Formula	Symmetry	Case	Method	Remark	Result
L12 Pt3Ni	Pm-3m	+4.5% shear strain between [110] and [001]	PBEsol	without LO-TO splitting	highest optical phonon frequency at Γ 220 cm-1
rhombohedral Pd2 Sb1 Sr1	No. 166	-	r2SCAN	-	E_f -0.81 eV/atom